DFT results

Compound; Symmetry; System; Functional; Remark; Result
SrCaNI; R-3m; -; PET-OMat-S (machine-learned potential); -; volume 25.3 Å3/atom
cubic GaMgNi₂; Pm3̄m; -; LDA; doubtful: it includes the strain energy of another functional's geometry; relative energy vs. Fm3̄m ordering -3.842 meV/atom
Ba2SiO4; P21/m; -3.6% biaxial strain in the (100) plane; PBEsol; -; conduction-band effective mass 0.95 mₑ
Rh7Ag; Fm-3m; -; RPA@r²SCAN; -; ΔE_f 0.15 eV/atom
monoclinic As₂BiCa₄Mg₂Sb; Cm; -; PBEsol; -; conduction-band effective mass 0.29 mₑ
tetragonal CsNa₂PSe₄; I4̄2m; -; PET-MAD-S 1.6+D3(BJ) (machine-learned potential); -; volume 30.1 Å3/atom
triclinic GePZr₃; P1̄; -; r2SCAN; -; ΔE_f -0.96 eV/atom
tetragonal Au₃SbY₄; I4/mmm; -; LDA; -; electronic DOS in a window of about ±0.2 eV centered on the Fermi energy 0.850 states/eV per atom
monoclinic Br₃Hg; C2; -; LDA; -; calculated minimum direct band gap 1.919 eV
monoclinic S₈Ta₂VZr; P2/m; -; HSE03; -; maximum site-projected spin moment 1.779 μ_B
BiS2; C2/m; -; LAK; doubtful: it includes the strain energy of another functional's geometry; ΔE_f -0.34 eV/atom
hexagonal Al₂Mg₂O₅; P6₃/mmc; -; PBEsol; -; ΔE_f -2.87 eV/atom
rhombohedral ordered Ge₁.₅Si₁.₅N₄; R3; -3% [0001] uniaxial strain; r2SCAN; -; volume 10.2 Å3/atom
trigonal germanium carbide (GeC); P3m1; -3% (0001) biaxial strain; r²SCAN+rVV10; -; ε_zz (z normal to the (0001) plane) 0.354 %
GeBi2Se4; R-3m; -; OFR2; -; electronic DOS in a window of about ±0.2 eV centered on the Fermi energy 0.443 states/eV per atom
monoclinic CdMg₂Te₄Zn; Cm; -1% [001] uniaxial strain; HSE06; -; "lattice parameter a 16.78 Å; b lattice parameter 4.541 Å; cell parameter along the c axis 7.765 Å; crystallographic density D_x 4.667 g cm⁻³; mean nearest-neighbour distance 2.733 Å; shortest Te nearest-neighbour distance 2.678 Å"